Ca6Pd2Si (P-62m) was studied in r2SCAN, where its states at the Fermi level per eV per atom of its element (Ca 3d) equals 0.44, its states at the Fermi level per eV per atom of its element (Pd 4d) equals 0.078 and its states at the Fermi level per eV per atom of its element (Si 3p) equals 0.43.
Within r2SCAN, Bi2P2PdPt7 (I4/mmm) is found to have a unscreened plasma energy of free electrons of 4.24 eV, a least unscreened plasma energy over polarisations of 2.82 eV, a lowest plasmon of 15.23 eV, a plasmonic quality −ε1/ε2 at 633 nm of 0.50, a sunlight absorbed by an opaque piece of 33 % and a daylight through a 10 nm film of 23 %.
GePdTe4 (Cmc21) was studied in r2SCAN+rVV10, where its states at the Fermi level per eV per atom of its element (Pd 4d) equals 0.27, its states at the Fermi level per eV per atom of its element (Ge 4s) equals 0.13, its states at the Fermi level per eV per atom of its element (Ge 4p) equals 0.078, its states at the Fermi level per eV per atom of its element (Te 5s) equals 0.018 and its states at the Fermi level per eV per atom of its element (Te 5p) equals 0.33.
Al2Au7Sn2 (P-1) was studied in r2SCAN, where its elastic constant (C24) equals 10.1 GPa, its elastic constant (C25) equals 6.4 GPa, its elastic constant (C26) equals 1.8 GPa, its elastic constant (C34) equals 10.7 GPa, its elastic constant (C35) equals 7.3 GPa and its elastic constant (C36) equals -6.5 GPa.
Within r2SCAN, MgCu2-type Al2Sc is found to have a colour CIELAB (L*) of 84, a colour CIELAB (a*) of -2, a colour CIELAB (b*) of 8 and a colour CIELAB (C*) of 8.
Within r2SCAN, ordered Mg0.5Zn0.5S (Pmn21) is found to have a bulk over shear modulus of 2.58, a longitudinal sound speed of 5.84 km/s, a transverse sound speed of 2.95 km/s, a mean sound speed of 3.31 km/s, a Debye temperature of 356 K and a minimum lattice thermal conductivity of 0.86 W/(m K).
Within r2SCAN+rVV10, C15H19N (P-1) is found to have a mean Bader basin volume (C) of 9.6 Å³, a mean Bader basin volume (H) of 6.7 Å³ and a mean Bader basin volume (N) of 11.5 Å³.
Within r2SCAN+U, Fr2NaNiF6 (I4/mmm) is found to have an energy above hull of 21 meV/atom, a density of 6.22 g/cm³ and a formation energy with spin-orbit coupling of -2.585 eV/atom.
Within r2SCAN+rVV10, LaPSe (Pnma) is found to have a field gradient Vzz (P) of -12.0 ×10²¹ V/m² and a field gradient's asymmetry (P) of 0.64.
Ni2Pd3Pt2 (C2/m) was studied in r2SCAN, where its formation energy equals 0.0 eV/atom.
CHf2Sc2Sn2 (I4/mmm) was studied in r2SCAN, where its net spin moment (with spin-orbit coupling) equals 0.38 μB per formula unit.
Within r2SCAN+rVV10, BaRe2O8 (barium perrhenate) (P-3m1) is found to have a hole mass (along c) of 2.2 m_e.
Within r2SCAN, GaHfTe (P4/nmm) is found to have a resistivity times mean free path along worst axis of 36.8 ×10⁻¹⁶ Ω m².
AgAuF8H2 (C2/m) was studied in r2SCAN+rVV10, where its electrons per atom (filled shells, Ag 4d) equals 9.8, its band centre from the valence band top (filled shells, Ag 4d) equals -0.54 eV, its electrons per atom (filled shells, Au 5d) equals 8.0, its band centre from the valence band top (filled shells, Au 5d) equals -6.36 eV, its electrons per atom (filled shells, H 1s) equals 0.2 and its band centre from the valence band top (filled shells, H 1s) equals -6.91 eV.
Within r2SCAN, GePSc4Te2 (P2/m) is found to have a volume of 23 Å³/atom.
Within r2SCAN+U, Mn(SO4)2 (manganese disulfate) (R3) is found to have a gap slope with pressure of 107 meV/GPa, a calculated gap slope with log volume of -5.36 eV, a calculated least direct gap slope with log volume of -5.14 eV, a log moment slope with log volume of 0.95 and a hydrostatic bulk modulus of 50.1 GPa.